DFT results

1. Rb2TlSb (P2_1/m, no. 11): r2SCAN+rVV10 electrons per atom (filled shells, Rb 4p) 6.0, band centre from the valence band top (filled shells, Rb 4p) -12.14 eV, electrons per atom (filled shells, Tl 6s) 1.7, band centre from the valence band top (filled shells, Tl 6s) -5.93 eV, electrons per atom (filled shells, Tl 6p) 1.8, electrons per atom (filled shells, Sb 5s) 1.7